GdBi4O8 (Cm, no. 8); r²SCAN; density ρ: 8.75 g/cm3
WCoNi (Imm2, no. 44); r²SCAN; C11: 308 GPa; C12: 298 GPa; C13: 172 GPa; C22: 313 GPa; C23: 194 GPa; C33: 457 GPa
Mg6PtZn5 (P2/m, no. 10); r²SCAN; hyperbolic window width: 0.00 eV; avg. Im ε_inter for λ from 800 to 2500 nm: 73
Pt3Cu4Au (I4/mmm); r²SCAN; closest Pt–Cu contact distance: 2.62 Å; closest Cu–Au contact distance: 2.66 Å